Simulation summary

## zero-bias junction of w-Zn0.67Mg0.33O(0001) with Rh-terminated RhAl(001) on both sides, 8 cation planes thick, ordered alloy with zigzag chains of the rarer cation, CsCl-type RhAl strained to fit the film, abrupt single-domain model, at the interface that the polarization points toward
r2SCAN+rVV10 results
remark: not checked against measurements; the electrode is strained by up to 5.8%
number of contacts per unit area between film Zn and electrode Rh atoms: 22.0 per nm²
d_min(Zn_film–Rh_electrode): 2.59 Å
mean separation of film Zn and electrode Rh atoms in contact across the interface: 2.77 Å
number of contacts per unit area between film Mg and electrode Rh atoms: 9.8 per nm²
d_min(Mg_film–Rh_electrode): 2.76 Å
mean separation of film Mg and electrode Rh atoms in contact across the interface: 2.88 Å